| Crystal | Case | Functional | Remark | E_seg,min (from a substitutional site in bulk NiAl, negative if bound) [eV] |
|---|---|---|---|---|
| S substituting for Ni at the Σ3 (111)[1-10] symmetric tilt grain boundary in NiAl with the CsCl structure | areal solute density 1/0.57 nm⁻² | PBEsol | not checked against measurements | -1.36 |